First-principles data

WC (P6̄m2, No. 187), unsupported 1.26-nm-thick nanosheet with (101̄0) faces, made, 10 atomic layers, unlike faces with the top one C-terminated, 300 K, current along [0001]
functional: RPBE on rescaled r2SCAN geometries
remark: not checked against measurements; functionals differ widely on its moments
Sharvin conductance per width GSh/W at a Fermi-level offset of -0.2 eV: 10.2 G₀/nm
Sharvin conductance per width GSh/W at a Fermi-level offset of -0.1 eV: 10.5 G₀/nm
Sharvin conductance per width GSh/W at a Fermi-level offset of +0.1 eV: 10.9 G₀/nm
Sharvin conductance per width GSh/W at a Fermi-level offset of +0.2 eV: 10.2 G₀/nm

2H-MoS2 (P63/mmc) with Nb on 4.17% of the Mo sites (7.7×10²⁰ cm⁻³), bulk layered crystal, periodic array of neutral dopants, at the undoped r2SCAN+rVV10 lattice, no spin-orbit coupling
functional: HSE06 on r2SCAN+rVV10 geometries
remark: not checked against measurements
ratio of free-hole concentration to dopant concentration: 1
theoretical Eg (undoped host): 1.489 eV